Computed values

* monoclinic HfO2, pair made of Si substituting for Hf and C substituting for O, charge -1, spin 1/2, on the O site with 4 Hf at a mean 2.20 Å, about C1 symmetry, nucleus: Si with 3 O at 1.66 to 1.74 Å and 1 C at 1.85 Å, part of the defect, 1.85 Å from the atom with the most spin: DD-PBE0 on HSE06 geometries (remark: this charge is never the stable one; the isotropic part lacks core polarization) isotropic part of the ²⁹Si hyperfine tensor 46.4 MHz, ²⁹Si anisotropic hyperfine parameter b (with A∥ = a + 2b) -1.44 MHz
* O-site F dopant in a-InGaZnO4 (3 K/ps quench), where the host O had one 1.99 Å bond to Zn and two bonds to In of 2.03 and 2.05 Å: DD-PBE0 (remark: a learned potential made the glass; not checked against measurements; one site in one model) Fermi level, counted upwards from the conduction band minimum, at which the ion takes two electrons and parts into a neutral O vacancy and a distant ion (charge +1) -0.11 eV
* surface reaction AlH(N(CH3)3)(ads) → AlH(ads) + N(CH3)3(ads) on NiAl(100) with Al termination: harmonic transition-state theory on optB88-vdW//rev-vdW-DF2 (remark: the same calculation in rev-vdW-DF2 missed its lab check on barriers; only an estimate, as no saddle converged) log10 k_f(200 °C) in s⁻¹ 5.0, log10 k_f(300 °C) in s⁻¹ 6.4, log10 k_f(400 °C) in s⁻¹ 7.5, base-10 logarithm of the per-site reverse rate constant in s⁻¹ at 300 °C and unit coverages 5.3
* Si, pair made of substitutional Zn and substitutional Sn, global-minimum configuration found for each charge state: hybrid DFT (HSE06) (remark: a charge isn't stable at this strain) formation energy shift for q = -2 at E_F = E_V under -2% in-plane biaxial strain on (001), energetically preferred orientation 2 meV, formation energy shift for q = -2 at E_F = E_V under +2% in-plane biaxial strain on (001), energetically preferred orientation -555 meV
* In-Zn-O in the amorphous phase (In:Zn at. ratio 1:5), O atom (bonded to 4 Zn; 3.37 Å from the defect) at two interstitial H from a split H2 (charge 0; as one H on metal and a hydroxyl; the metals nearest to either H are Zn at 1.6 Å, Zn at 2.4 Å, Zn at 2.5 Å, In at 2.6 Å and In at 2.7 Å): HSE06 on r2SCAN geometries (remark: such values missed their lab check; a learned potential made the glass; includes a lasting rearrangement of the glass) electric quadrupole coupling constant C_Q of the O-17 nucleus -1.89 MHz
* amorphous indium gallium zinc oxide with an atomic ratio of In:Ga:Zn = 5:1:6, O atom (bonded to 1 In and 3 Zn; 3.46 Å from the defect) at an O vacancy with one H 3.7 Å away (charge -1; as H on metal; the missing O was bonded to 2 In and 2 Zn; the metals nearest to the vacant site are Zn at 1.8 Å, In at 2.0 Å, Zn at 2.3 Å, In at 2.7 Å and In at 3.4 Å): LAK on r2SCAN geometries (remark: such values missed their lab check; a learned potential made the glass; it may ionize in a larger cell; metals trap two of the electrons, and in HSE06 such forms are almost never as stable as charge +1) electric quadrupole coupling constant C_Q of the O-17 nucleus 2.87 MHz
* amorphous In-Ga-Zn oxide (In:Ga:Zn = 4:1:1), O atom (bonded to 4 In; 2.71 Å from the defect) at an O vacancy holding one H (charge -1; as H on metal; the missing O was bonded to 4 In; nearest metals In at 1.8 Å, In at 2.1 Å, In at 2.5 Å, In at 2.5 Å and Ga at 3.4 Å): DFT (r2SCAN) (remark: not checked against measurements; a learned potential made the glass; it may ionize in a larger cell; metals trap two of the electrons, and in HSE06 such forms are almost never as stable as charge +1; without the cell's charged background, about 0.2 eV higher per unit of positive charge; with the core hole its sign may differ) initial-state contribution to the O 1s binding energy shift from the average over O atoms in the defect-free film 0.54 eV, O 1s binding energy shift without final-state effects, relative to the same atom in the absence of the defect 0.36 eV
* GaN, pair made of an interstitial Be atom and B substituting for Ga, global-minimum configuration found for each charge state: hybrid DFT (HSE06) (remark: not checked against measurements) hydrostatic strain-induced shift in formation energy for charge state q = +2 at ΔV/V = -1.5%, with E_F at the valence band maximum -38 meV, hydrostatic strain-induced shift in formation energy for charge state q = +2 at ΔV/V = +1.5%, with E_F at the valence band maximum 32 meV, strain-induced shift in formation energy under -2% in-plane biaxial strain on (001), q = +2, E_F = E_VBM 105 meV, strain-induced shift in formation energy under +2% in-plane biaxial strain on (001), q = +2, E_F = E_VBM 141 meV, formation energy at -1% strain under [100] uniaxial stress relative to the unstrained crystal, charge state +2, energetically most favourable orientation, Fermi level at the valence band maximum 38 meV, formation energy at +1% strain under [100] uniaxial stress relative to the unstrained crystal, charge state +2, energetically most favourable orientation, Fermi level at the valence band maximum 22 meV
* gas-phase reaction Zr(allyl)(NMe2)3 → Zr(NMe2)3 + allyl: a collision-limit estimate on CCSD(T)//PBE0-D3(BJ) (remark: not checked against measurements; the program warned about an electronic state) upper-limit estimate of log10(k_∞ / s⁻¹) at T = 400 °C -2.0
* Mg/Ta co-substituted Pca2₁ HfO2 (Mg on 6.25% of cation sites, Ta on 12.5% of cation sites), no applied stress, Hf26Ta4Mg2O64 quasirandom supercell (one configuration), homogeneous reversal via polar-spacer layer interchange: DFT (PBEsol) (remark: not checked against measurements) transition-state energy for polarization switching, relative to the initial polar state 63.3 meV per formula unit, energy of the switched state relative to the initial state, with the dopant sites unchanged 1.7 meV per formula unit, spontaneous polarisation along c, taken as half the switched charge 53.3 μC/cm²
* CaTiO3 in the perovskite structure with 2 Nd and 2 Al substituting for Ca and Ti, respectively, per 8 f.u., single SQS, zero stress, space group Pm, pseudocubic axes a ≤ b ≤ c: r2SCAN+rVV10 (remark: not checked against measurements) a-axis lattice constant 3.795 Å, unit-cell dimension b 3.800 Å, c-axis length 3.804 Å, cell volume divided by the number of formula units 54.86 Å3
* Ga-Zn-O in the amorphous phase (Ga:Zn at. ratio 1:5), O atom (bonded to 1 Ga and 3 Zn; 3.15 Å from the defect) at interstitial H (charge -1; as H on metal; nearest metals Zn at 1.8 Å, Zn at 1.8 Å, Zn at 2.6 Å, Zn at 2.8 Å and Zn at 2.8 Å): DFT (r2SCAN) (remark: not checked against measurements; a learned potential made the glass; usually not the lowest form at this charge; without the cell's charged background, about 0.2 eV higher per unit of positive charge; with the core hole its sign may differ) initial-state contribution to the O 1s binding energy shift from the average over O atoms in the defect-free film 0.14 eV, O 1s binding energy shift without final-state effects, relative to the same atom in the absence of the defect -0.12 eV
* (10-10)-oriented AlN whose outermost Al atoms each carry one OH and whose outermost N atoms each carry one H, F atom (bonded to W; one of 5 alike) of intact adsorbed WF6, 1.08 nm⁻² coverage: r2SCAN on r2SCAN+rVV10 geometries (remark: the surface is metastable, as it has a lower form; partly dissociated, with a bond stretched by over 18%; at best metastable, as a reacted form is lower; a bond of the surface opens) Bader atomic charge q(F) in the electronic ground state -0.63 e, Bader atomic charge q(F) in the core-hole final state, hole charge counted 0.04 e, core-hole-induced increase in the adsorbate's Bader electron count (overestimates CT) 0.19, CLS_max − CLS_min for F 1s over like atoms (initial state) 0.44 eV
* pristine am-Al2O3 surface, C atom (bonded to H and 2 C; C-C 1.39 Å) of intact adsorbed pyridine, 0.90 nm⁻² coverage: HSE06 ΔSCF on r2SCAN+rVV10 geometries (remark: not checked against measurements; one small patch, and a learned potential made the glass; a bond of the surface opens; less sure, as electrons probably drifted into a level that the hole pulls down) core-level C 1s binding-energy shift (relative to C bonded to H and 2 C in gaseous pyridine, 1.39 and 1.39 Å from its heavy neighbours) 1.44 eV
* 2H-WSe2 (P63/mmc) with O on 1% of the Se sites (3.2×10²⁰ cm⁻³), bulk layered crystal, periodic array of neutral dopants, at the undoped r2SCAN+rVV10 lattice, no spin-orbit coupling: TASK on r2SCAN+rVV10 geometries (remark: not checked against measurements) impurity potential seen by electrons 0.01 eV from E_C at a crystal momentum transfer of 0.76 Å⁻¹ (rms matrix element × V_cell) 9 eV Å³
* decomposition of Rh(CH2CHCH2)(CO)2* to Rh(CH2CHCH)(CO)2* + H* over Al/Rh-terminated RhAl(110) in the presence of coadsorbed CH3CH(CH2)CH3 (2.0 nm⁻²), 1.01 nm² of surface per periodic cell: harmonic transition-state theory on RPBE//rev-vdW-DF2 (remark: the layer rearranges into a higher form than its reference, and a lower one may exist; the barrier may be too high, as the path starts above the reactants' lowest state; may be too fast, as any rise to the separated fragments isn't counted) log10 k_f(200 °C) in s⁻¹ 4.7, log10 k_f(300 °C) in s⁻¹ 6.3, log10 k_f(400 °C) in s⁻¹ 7.4
* amorphous indium gallium zinc oxide with an atomic ratio of In:Ga:Zn = 10:1:1, In atom (bonded to 6 O at 2.05 to 2.40 Å), pristine, quenched model 7: LAK on r2SCAN geometries (remark: such values missed their lab check, which had only other elements; a learned potential made the glass) ¹¹⁵In quadrupolar coupling constant C_Q -372 MHz
* β-Si3N4, pair made of C substituting for Si and B substituting for Si, total spin moment of 1 μB in the 0 charge state and 0 μB in the -1 charge state, with a metastable structure in the -1 charge state: DFT (r2SCAN) (remark: the pair isn't bound at some charges; this method missed its lab check) (0/1−) charge transition level above the VBM 1.08 eV, (0/1−) charge transition level below the CBM 3.91 eV
* dehydrated a-SiO2 (strained, exposed Si sites, 1.4 free OH nm⁻²), C atom (in C5H9O2; bonded to 3 H and C; one of 3 alike) of reacted tBuCOOH (split into C5H9O2 (on Si) and H (on O)), 0.69 nm⁻² coverage: PBEsol ΔSCF on r2SCAN+rVV10 geometries (remark: not checked against measurements; one small patch, and a learned potential made the glass; the surface is metastable, as it has a lower form; other products may be lower) core-level C 1s binding-energy shift (relative to C bonded to 3 H and C in gaseous tBuCOOH, a mean over 3 such atoms) 0.08 eV
* amorphous indium gallium zinc oxide with an atomic ratio of In:Ga:Zn = 2:1:1, nearest metal to an H on metal at an O vacancy holding one H (charge +1): HSE06 on r2SCAN geometries (remark: such values missed their lab check, which had only other elements; a learned potential made the glass; some sites include a lasting rearrangement of the glass) average absolute ¹¹⁵In quadrupole coupling constant C_Q over 9 sites occupied by In 259 MHz, lowest absolute value of C_Q(¹¹⁵In) across 9 sites occupied by indium 117 MHz, maximum magnitude of the ¹¹⁵In quadrupolar coupling constant C_Q over 9 In sites 425 MHz, site-to-site variation in the absolute ¹¹⁵In quadrupole coupling constant C_Q (1σ, 9 indium sites) 118 MHz, ¹¹⁵In quadrupole coupling constant magnitude C_Q averaged over the 6 sites where the ¹¹⁵In bonds to 4 O and 1 H 293 MHz, ¹¹⁵In quadrupole coupling constant magnitude C_Q averaged over the 3 sites where the ¹¹⁵In bonds to 5 O and 1 H 190 MHz
* cubic Ge (Fd-3m), platinum impurity on a germanium site at a pure-edge Lomer dislocation, Burgers vector 1/2⟨110⟩, line along ⟨110⟩, glide plane (001), core structure: 5/7 ring, one defect per 16.1 Å of line: DFT (r2SCAN) (remark: the crystal between the cell's cores is strongly sheared) nearest-neighbor distance of Pt at the dislocation core, charge state 0 2.37 Å, Löwdin Q(Pt), core site, charge state 0 0.39 e, separation between the most favourable binding site and the centre of the dislocation core in charge state 0 8.9 Å, percentage excess in Voronoi volume, in the pristine core, at its preferred site in charge state 0 2.0 %
* cubic Ni (Fm-3m), freestanding nanowire (growth direction [110], diameter 0.99 nm), 18 atoms per unit cell, T = 300 K, transport along the wire axis: DFT (PBEsol) (remark: not checked against measurements) ballistic conductance for a Fermi level shift of -0.2 eV 15.1 G₀, ballistic conductance for a Fermi level shift of -0.1 eV 15.2 G₀, ballistic conductance for a Fermi level shift of +0.1 eV 15.1 G₀, ballistic conductance for a Fermi level shift of +0.2 eV 15.0 G₀
* beta-Ga2O3 (C2/m), pair made of an interstitial H atom and C substituting for O, at the O site with 3 Ga neighbors (average distance 1.91 Å), spin moment 0 μB in the +1 charge state and 1 μB in the 0 charge state, with the +1 charge state in a metastable structure: DFT (r2SCAN) (remark: a lower electronic state was found; one charge is never the lowest (negative U); one vibration describes it poorly; the host also self-traps holes; such barriers missed their lab check, and real ones can be far lower) E_b,p (classical, CC diagram, q = 0 before capture) 0.10 eV
* Mo (Im-3m), Ru-H pair (Ru on Mo's site and interstitial H), 108-site supercell, 4.76 Å apart, sharing 1 host neighbour, H beside 4 Mo: RPBE on rescaled r2SCAN geometries (remark: not checked against measurements) E_b (positive if bound) 0.018 eV
* amorphous In-Ga oxide (In:Ga = 1:1), Ga atom (bonded to 4 O at 1.85 to 1.90 Å) (the higher in coupling of 2 such), defect-free, quenched sample 7: LAK on r2SCAN geometries (remark: such values missed their lab check; a learned potential made the glass) quadrupole interaction constant C_Q of the ⁷¹Ga nucleus 15.5 MHz
* substitutional phosphorus on an zirconium site in a-Zr41Si11N48, averaged over the different sites: RPBE on r2SCAN geometries (remark: not checked against measurements; a learned potential made the glass; some hops don't start from their lowest state; sites were chosen for an easy hop of the host's atom) migration barrier into a neighboring Zr vacancy 0.99 eV
* AbC BaC-stacked SnSSe on ZrS2, with SnSSe ordered Se-Sn-S from the bottom, sites labeled bottom to top, uppercase for anions and lowercase for cations, strained to the same lattice parameter: rev-vdW-DF2 with spin-orbit coupling (remark: not checked against measurements) E_v(Γ) vs. top-surface vacuum level -6.213 eV, layer 1 contribution to the VBM (layers counted from the bottom) 0.00 %, layer 2 contribution to the VBM (layers counted from the bottom) 100 %, E_C(M) − E_vac,top -5.794 eV, contribution of layer 1 from the bottom to the conduction band minimum 82 %, contribution of layer 2 from the bottom to the conduction band minimum 18 %
* gaseous W(NtBu)2(NMe2)2, name: bis(tert-butylimido)bis(dimethylamido)tungsten (BTBMW): G0W0@ωB97X-D3(BJ)//ωB97X-D3(BJ) (remark: not checked against measurements) negative of the energy of occupied level 19 relative to vacuum, counted from the highest, degenerate levels grouped 17.4 eV, negative of the energy of occupied level 20 relative to vacuum, counted from the highest, degenerate levels grouped 19.8 eV, negative of the energy of occupied level 21 relative to vacuum, counted from the highest, degenerate levels grouped 22.1 eV, negative of the energy of occupied level 22 relative to vacuum, counted from the highest, degenerate levels grouped 22.4 eV, negative of the energy of occupied level 23 relative to vacuum, counted from the highest, degenerate levels grouped 22.6 eV, negative of the energy of occupied level 24 relative to vacuum, counted from the highest, degenerate levels grouped 26.3 eV
* perovskite SrZrO3 supercell of 8 formula units with 2 Sr replaced by Na and 1 O removed, stress-free Pm cell, most stable ordering found, pseudocubic frame with a ≤ b ≤ c, single-domain state at 0 K, strain held fixed: DFT-LDA (remark: the same calculation in r2SCAN+rVV10 missed its lab check; the cell is polar, so this may be a frozen ferroelectric's response) minimum principal static relative permittivity 26.5, intermediate principal value of the static permittivity tensor 32.8, static dielectric constant ε_s (largest principal component) 34.6
* α-Ga2O3 (R-3c) with Ta at 6.25% of the Ga positions and a dopant density of 2.6 × 10²¹ /cm³, periodic neutral impurities, r2SCAN lattice of the undoped host, spin-orbit coupling neglected: HSE06 on r2SCAN geometries (remark: not checked against measurements; dopant states pin the Fermi level, so the carrier count is an estimate) Fermi level relative to the conduction band minimum in the rigid-band model of the undoped host with the same number of electrons 0.486 eV, DOS(E_F) of the pristine host under equivalent rigid-band electron doping 7.9e+20 per eV per cm³
* reaction CuI* + Al* → AlI* + Cu* on Al/Cu-terminated η2-CuAl(001) (axes b < c < a): rev-vdW-DF2 (remark: this method missed its lab check) activation energy E_a (reference: reactants adsorbed separately) 0.61 eV
* hexagonal MoC (P-6m2), Hf diffusing by the vacancy mechanism, Mo-site substitutional–vacancy pair, vacancy also on the Mo site: RPBE on r2SCAN geometries (remark: the same calculation in r2SCAN missed its lab check) activation energy for diffusion with a frozen-in vacancy concentration 2.51 eV